Calculated properties

Calculations on one Al atom on free-standing monolayer 1H-MoS2 with a 21.8° tilt boundary of pentagons and heptagons, with S-S bonds (at its deepest site) with r2SCAN+rVV10 yield a vertical distance from the sheet midplane of 0.01 Å, a net Bader charge of Al of 2.16 e, a shortest Al-S distance of 2.26 Å and a shortest Al-Mo distance of 2.67 Å. Calculations on single Sr atom on freestanding monolayer h-BN with a divacancy (at its adsorption site) with r2SCAN+rVV10 (remark: this method missed its lab check) yield a vertical distance from the sheet midplane of 1.81 Å. Calculations on one Ni adatom on free-standing monolayer 1H-MoS$_2$ with one Mo replaced by Nb (at the saddle point for penetration through the sheet) with r2SCAN+rVV10 (remark: the path crosses beside the opening) yield a vertical distance from the sheet midplane of 0.00 Å, a net Bader charge of Ni of 0.26 e, a Hirshfeld spin population of Ni, N↑ − N↓ of 0.21 μ_B, a total magnetic moment of 1 μ_B, a shortest Ni-Mo distance of 2.20 Å and a shortest Ni-S distance of 2.38 Å. Calculations on single Ni adatom on a free-standing pristine 1T-PtS$_2$ monolayer (at its adsorption site) with r2SCAN+rVV10 (remark: this method missed its lab check) yield a vertical distance from the sheet midplane of 2.40 Å. With r2SCAN+rVV10, we obtain for unsupported defect-free monolayer hexagonal BN carrying a single argon atom (at the transition state for permeation) (remark: bonds of the sheet break open) a distance d from the membrane midplane of 0.39 Å, a net Bader charge of argon of -0.03 e, a smallest separation between the guest argon and any boron atom of the host sheet of 1.87 Å, an average in-plane displacement of the opening's nearest atoms away from the guest of 0.31 Å, a maximum displacement of the membrane atoms of 2.80 Å and a sheet distortion energy ΔE$_{dist}$ of 11.86 eV. With r2SCAN+rVV10, we obtain for one Ag atom on free-standing pristine hexagonal bilayer SiO2 (at the transition state for passing through) a vertical distance from the sheet midplane of 2.33 Å, a net Bader charge of Ag of 0.13 e, a Hirshfeld spin population of Ag, N↑ − N↓ of 0.51 μ_B, a total magnetic moment of 1 μ_B, a shortest Ag-O distance of 2.71 Å and a shortest Ag-Si distance of 3.14 Å. Calculations on one Ru atom on free-standing monolayer 1H-WSe2 with two neighbouring empty Se columns (at the transition state for passing through) with r2SCAN+rVV10 yield a vertical distance from the sheet midplane of 0.16 Å, a net Bader charge of Ru of -0.52 e, a Hirshfeld spin population of Ru, N↑ − N↓ of 0.00 μ_B, a total magnetic moment of 0 μ_B, a shortest Ru-W distance of 2.37 Å and a shortest Ru-Se distance of 2.61 Å. With r2SCAN+rVV10, we obtain for one Pd atom on free-standing pristine monolayer 1T-TiS2 (at the transition state for passing through) a vertical distance from the sheet midplane of 0.15 Å, a net Bader charge of Pd of -0.05 e, a Hirshfeld spin population of Pd, N↑ − N↓ of 0.00 μ_B, a total magnetic moment of 0 μ_B, a shortest Pd-S distance of 2.29 Å and a shortest Pd-Ti distance of 2.38 Å. With r2SCAN+rVV10, we obtain for one Xe atom on free-standing monolayer h-BN with a triangular nine-atom hole (six B and three N) whose 9 rim atoms each carry one H (at the transition state for passing through) a distance d from the membrane midplane of 0.02 Å, a distance to the defect center projected onto the sheet plane of 0.44 Å, a net Bader charge of xenon of 0.04 e, a smallest separation between the guest xenon and any hydrogen atom of the host sheet of 2.43 Å, an average in-plane displacement of the opening's nearest atoms away from the guest of 0.15 Å and a maximum displacement of the membrane atoms of 0.58 Å. With r2SCAN+rVV10, we obtain for single Nb adatom on free-standing pristine graphene (at the saddle point for penetration through the sheet) a vertical distance from the sheet midplane of 0.54 Å, a net Bader charge of Nb of 1.73 e, a shortest Nb-C distance of 1.96 Å and an E$_{def}$(sheet) of 13.46 eV. Calculations on single Ga atom on free-standing ML 1H-MoS$_2$ with a pair of nearest-neighbour vacant S columns (at its adsorption site) with r2SCAN+rVV10 (remark: this method missed its lab check) yield a vertical distance from the sheet midplane of 2.80 Å. Calculations on one Sc atom on free-standing pristine monolayer 1T-PtS2 (at its deepest site) with r2SCAN+rVV10 yield a vertical distance from the sheet midplane of 0.73 Å, a net Bader charge of Sc of 1.81 e, a Hirshfeld spin population of Sc, N↑ − N↓ of 0.01 μ_B, a total magnetic moment of 1 μ_B, a shortest Sc-S distance of 2.45 Å and a shortest Sc-Pt distance of 2.48 Å.